Calculated properties

## Cu4Ge3O8 (R-3m), temperature: 600, doping: 21
r²SCAN with spin-orbit coupling results
maximum n-type power factor at 600 K (τ = 10 fs): 8.2 μW/(cm K²)
maximum n-type power factor along the best axis at 600 K (τ = 10 fs): 10.5 μW/(cm K²)
inertial (conductivity) effective mass at 10²¹ holes/cm³ and 600 K: 3.26 mₑ
maximum p-type power factor at 600 K (τ = 10 fs): 39.3 μW/(cm K²)
p-type PF_max (best axis, 600 K, τ = 10 fs): 45.8 μW/(cm K²)

## MgHg5S6 (C2), wavelength: 193
HSE06 with independent particles, at long wavelengths results
independent-particle refractive index n(λ → ∞) from the HSE06 band structure: 2.39
Δn(ω→0) (IPA on HSE06 bands): 0.259